DFT results

formula; case; method; remark; result
the reaction Cu(Me-amd)* + H* → Cu* + HMe-amd* on Al/Cu-terminated θ-CuAl2(101); HMe-amd: N,N'-dimethylacetamidine, Me-amd: N,N'-dimethylacetamidinate; harmonic transition-state theory on RPBE//rev-vdW-DF2; -; "log10 of the forward reaction rate per site in s⁻¹ at unit coverages and 200 °C -0.2; log10 of the forward reaction rate per site in s⁻¹ at unit coverages and 300 °C 2.1; log10 of the forward reaction rate per site in s⁻¹ at unit coverages and 400 °C 3.8; base-10 logarithm of the per-site reverse rate constant in s⁻¹ at 300 °C and unit coverages 5.2"
reaction MoO2(acac)2* → MoO2(acac)* + acac* on Mo(321) precovered with 9.0 NH per nm²; 1.67 nm² cell, acac: acetylacetonate; harmonic transition-state theory on r²SCAN+rVV10//rev-vdW-DF2; "the same calculation in rev-vdW-DF2 missed its lab check on clean surfaces' barriers; the layer rearranges into a higher form than its reference, and a lower one may exist; the barrier may be far too high, as the path may not begin at the reactant's lowest pose; the surface itself rearranges; the search may have missed a lower arrangement of the layer; only an estimate, as no saddle converged; may be too fast, as any rise to the separated fragments isn't counted"; "log10 k_fwd (s⁻¹) at 200 °C -1.6; log10 k_fwd (s⁻¹) at 300 °C 1.0; log10 k_fwd (s⁻¹) at 400 °C 2.9"
the reaction CH3OH* → CH3O* + H* on Si/Ti-terminated Ti5Si3(0001); -; harmonic transition-state theory on optB88-vdW//rev-vdW-DF2; "the same calculation in rev-vdW-DF2 missed its lab check on barriers; the program warned about an electronic state; the saddle is mainly another motion than the bond's breaking"; "log10 k_fwd (s⁻¹) at 200 °C 11.4; log10 k_fwd (s⁻¹) at 300 °C 11.6; log10 k_fwd (s⁻¹) at 400 °C 11.7; base-10 logarithm of the per-site reverse rate constant in s⁻¹ at 300 °C and unit coverages -14.2; log10 of the reactive sticking coefficient at 300 °C 0.0"
reaction Ru(Me-amd)2(CO)2* → Ru(Me-amd)2(CO)* + CO* on Ru(10-15) precovered with 1.8 Me-amd per nm²; 1.69 nm² cell, Me-amd: N,N'-dimethylacetamidinate; harmonic transition-state theory on RPBE//rev-vdW-DF2; "may be too fast, as any rise to the separated fragments isn't counted; the reactant is unbound in this method, so this means little"; "log10 k_fwd (s⁻¹) at 200 °C 5.3; log10 k_fwd (s⁻¹) at 300 °C 6.6; log10 k_fwd (s⁻¹) at 400 °C 7.5"
reaction Rh(hfac)(CO)2* → Rh(CO)2* + hfac* on Rh(111) precovered with 2.5 CH3 per nm²; 1.57 nm² cell, hfac: hexafluoroacetylacetonate; harmonic transition-state theory on optB88-vdW//rev-vdW-DF2; "the same calculation in rev-vdW-DF2 missed its lab check on clean surfaces' barriers; the barrier may be too high, as the path starts above the reactants' lowest state; the search may have missed a lower arrangement of the layer; may be too fast, as any rise to the separated fragments isn't counted"; "log10 k_fwd (s⁻¹) at 200 °C 4.7; log10 k_fwd (s⁻¹) at 300 °C 6.3; log10 k_fwd (s⁻¹) at 400 °C 7.4; log10 of the probability of reaction per impinging gas molecule at 300 °C, provided the layer does not block it 0.0"
decomposition of surface-bound Al(CH2CHCH2)(CH3)2 to surface-bound Al(CH3)2 and CH2CHCH2 on aluminum-terminated NiAl(100); -; harmonic transition-state theory on optB88-vdW//rev-vdW-DF2; "the same calculation in rev-vdW-DF2 missed its lab check on barriers; no saddle was found on the path; further bonds break past the saddle"; "log10 k_fwd (s⁻¹) at 200 °C 12.0; log10 k_fwd (s⁻¹) at 300 °C 12.4; log10 k_fwd (s⁻¹) at 400 °C 12.7; base-10 logarithm of the per-site reverse rate constant in s⁻¹ at 300 °C and unit coverages 7.0; log10 of the reactive sticking coefficient at 300 °C 0.0"
TaBr5(a) → TaBr4(a) + Br(a) on Si-terminated TaSi2(10-12) predosed to a coverage of 13.8 H atoms/nm²; slab area 1.53 × 10⁻¹⁴ cm² per cell; harmonic transition-state theory on r²SCAN+rVV10//rev-vdW-DF2; "the same calculation in rev-vdW-DF2 missed its lab check on clean surfaces' barriers; it may split as it lands; may be too fast, as any rise to the separated fragments isn't counted"; "log10 k_fwd (s⁻¹) at 200 °C 4.9; log10 k_fwd (s⁻¹) at 300 °C 6.2; log10 k_fwd (s⁻¹) at 400 °C 7.1"
the reaction Ti(N(CH3)2)2Cl2* → Ti(N(CH3)2)Cl2* + N(CH3)2* on Si-terminated C54-TiSi2(111) precovered with 8.8 Cl per nm²; 1.36 nm² cell; harmonic transition-state theory on r²SCAN+rVV10//rev-vdW-DF2; "the same calculation in rev-vdW-DF2 missed its lab check on clean surfaces' barriers; the surface itself rearranges; the layer rearranges into a lower form than its reference; counts from the reactant's rearranged layer; the top may be too high, as its layer is in a higher form than the reactant's; the search may have missed a lower arrangement of the layer; may include a further rebuilding of the surface; DFT didn't follow the whole path; may be too fast, as any rise to the separated fragments isn't counted"; "log10 k_fwd (s⁻¹) at 200 °C -36.5; log10 k_fwd (s⁻¹) at 300 °C -28.8; log10 k_fwd (s⁻¹) at 400 °C -23.3"
the reaction cyclo[CH(SiCl2)CHCHCHCH]* → cyclo[CH(SiCl)CHCHCHCH]* + Cl* on Si-terminated HfSi(210) (axes b < c < a); -; harmonic transition-state theory on optB88-vdW//rev-vdW-DF2; the same calculation in rev-vdW-DF2 missed its lab check on barriers; "log10 k_fwd (s⁻¹) at 200 °C 12.4; log10 k_fwd (s⁻¹) at 300 °C 12.4; log10 k_fwd (s⁻¹) at 400 °C 12.5; base-10 logarithm of the per-site reverse rate constant in s⁻¹ at 300 °C and unit coverages 8.6"
PH* → H* + P* on Al-terminated Ni2Al3(10-11); -; harmonic transition-state theory on optB88-vdW//rev-vdW-DF2; the same calculation in rev-vdW-DF2 missed its lab check on barriers; "log10 k_fwd (s⁻¹) at 200 °C 10.4; log10 k_fwd (s⁻¹) at 300 °C 10.8; log10 k_fwd (s⁻¹) at 400 °C 11.1; base-10 logarithm of the per-site reverse rate constant in s⁻¹ at 300 °C and unit coverages 0.9"
Si3H8* → SiH3SiH2SiH2* + H* on the Si-terminated CoSi2(111) surface with 0.7 iPr-DAD/nm² preadsorbed; 1.49 nm² cell, iPr-dad: 1,4-diisopropyl-1,4-diazabutadiene; harmonic transition-state theory on RPBE//rev-vdW-DF2; the reactant is unbound in this method, so this means little; "log10 k_fwd (s⁻¹) at 200 °C 6.6; log10 k_fwd (s⁻¹) at 300 °C 7.7; log10 k_fwd (s⁻¹) at 400 °C 8.4"
reaction MoOCl4* → MoOCl3* + Cl* on Si-terminated tetragonal MoSi2(112) precovered with 6.5 CH3 per nm²; slab area 1.24 × 10⁻¹⁴ cm² per cell; harmonic transition-state theory on optB88-vdW//rev-vdW-DF2; "the same calculation in rev-vdW-DF2 missed its lab check on clean surfaces' barriers; the surface itself rearranges; the layer rearranges into a higher form than its reference, and a lower one may exist; an adsorbed state may be short-lived; the layer has a lower arrangement that the search missed; the barrier may be too high, as the path starts above the reactants' lowest state; may include a further rebuilding of the surface; may be too fast, as any rise to the separated fragments isn't counted"; "log10 k_fwd (s⁻¹) at 200 °C 5.6; log10 k_fwd (s⁻¹) at 300 °C 6.8; log10 k_fwd (s⁻¹) at 400 °C 7.6"
H transfer to the surface, AlH2(N(CH3)2)* → AlH(N(CH3)2)* + H*, on Al/Ru-terminated RuAl(110); -; harmonic transition-state theory on RPBE//rev-vdW-DF2; -; "log10 k_fwd (s⁻¹) at 200 °C 12.2; log10 k_fwd (s⁻¹) at 300 °C 12.4; log10 k_fwd (s⁻¹) at 400 °C 12.5; log10 of the reactive sticking coefficient at 300 °C 0.0"
WSi2(112) surface reaction SiH3Cl* → SiH2Cl* + H* (tetragonal structure, Si-terminated slab, 9.6 at./nm² of preadsorbed Si); slab area 1.24 × 10⁻¹⁴ cm² per cell; harmonic transition-state theory on r²SCAN+rVV10//rev-vdW-DF2; "the same calculation in rev-vdW-DF2 missed its lab check on clean surfaces' barriers; the surface itself rearranges"; "log10 k_fwd (s⁻¹) at 200 °C 8.8; log10 k_fwd (s⁻¹) at 300 °C 9.3; log10 k_fwd (s⁻¹) at 400 °C 9.7; base-10 logarithm of the per-site reverse rate constant in s⁻¹ at 300 °C and unit coverages 0.7; log10 of the reactive sticking coefficient at 300 °C -1.2"
elementary step Ir(acac)3* → Ir(acac)2* + acac* on Ir(111) with 1.9 acac nm⁻² preadsorbed; 1.61 nm² cell, acac: acetylacetonate; harmonic transition-state theory on rev-vdW-DF2; "this method missed its lab check on clean surfaces' barriers; an adsorbed state may be short-lived; the barrier may be too high, as the path starts above the reactants' lowest state; DFT didn't follow the whole path; may be too fast, as any rise to the separated fragments isn't counted"; "log10 k_fwd (s⁻¹) at 200 °C -12.1; log10 k_fwd (s⁻¹) at 300 °C -8.4; log10 k_fwd (s⁻¹) at 400 °C -5.8"
dissociation of adsorbed AlH(CH3)2 into Al(CH3)2* and H* on Al-terminated Al3Ta(110) bearing 8.6 CH3 per nm²; slab area 1.4 × 10⁻¹⁴ cm² per cell; harmonic transition-state theory on RPBE//rev-vdW-DF2; "an adsorbed state may be short-lived; the layer has a lower arrangement that the search missed; the layer rearranges into a higher form than its reference, and a lower one may exist"; "log10 k_fwd (s⁻¹) at 200 °C -16.0; log10 k_fwd (s⁻¹) at 300 °C -11.4; log10 k_fwd (s⁻¹) at 400 °C -8.2"
hydrogen loss from adsorbed CH3CH(CH2)NC(CH3)NCH(CH3)CH3 (CH3CH(CH2)NC(CH3)NCH(CH3)CH3* → CH3CH(CH2)NC(CH2)NCH(CH3)CH3* + H*) on the Ni/Si-terminated NiSi(010) slab with bulk axes b < a < c; -; harmonic transition-state theory on r²SCAN+rVV10//rev-vdW-DF2; the same calculation in rev-vdW-DF2 missed its lab check on barriers; "log10 k_fwd (s⁻¹) at 200 °C 6.5; log10 k_fwd (s⁻¹) at 300 °C 7.6; log10 k_fwd (s⁻¹) at 400 °C 8.3"